Computed values

Calculations on InNi<sub>2</sub>ZrCd [Cmmm, No. 65] (+0.5% strain applied along the [001] axis) with PBEsol yield a calculated energy band gap of 0.00 eV.
With PET-OMAD-S (machine-learned potential), we obtain for hafnium titanate [I-4m2, No. 119] (uniaxial ε_[001] = +2%, ε<sub>⊥</sub> = 0) (remark: without LO-TO splitting) a highest Γ-point phonon frequency of 661 cm⁻¹.
With PBE, we obtain for AlGa<sub>3</sub>In<sub>2</sub>N<sub>6</sub> [P3m1, No. 156] a m<sub>h</sub>* (harmonic average over directions) of 0.403 m₀.
With PBEsol, we obtain for Ru<sub>2</sub>RhTa [P4/mmm, No. 123] an in-plane ρλ product of 5.782 10⁻¹⁶ Ω m² and a (ρλ)_c of 5.849 10⁻¹⁶ Ω m².
With PBEsol, we obtain for Ru<sub>4</sub>MoNb<sub>3</sub> [Pmmm, No. 47] (at 10 GPa) a density of states within about 0.2 eV of the Fermi energy of 1.241 states/eV per atom.
Calculations on TiZrSi<sub>2</sub> [Pm, No. 6] with MACE-MPA-0 (machine-learned potential) yield an enthalpy of formation of -0.83 eV per atom.
Calculations on Ge2ZrHfO6 [P4/mmm] with PBE yield an enthalpy of formation of -2.13 eV per atom.
Calculations on Ga<sub>2</sub>SeS [P-6m2, No. 187] with HSE06@PBE yield a calculated min. direct gap of 1.797 eV.